Simulation summary

* Li2CdGeTe4 in I-42m: HSE06 hybrid DFT lattice thermal conductivity in its best direction at 300 K by the Boltzmann equation in HSE06 4.30 W/(m K)
* AlTa2O6 in P42/mnm: r²SCAN, with HSE06's ε∞ static permittivity 25.3
* lacunar spinel GaV4Se8 in F-43m: r2SCAN meta-GGA density 5.66 g/cm³, energy above competing phases 1 meV/atom, cohesive energy 4.13 eV/atom, states at Fermi level 0.06 per eV per atom
* ScGaO3 in C2/m: PBE0 computed band gap 6.06 eV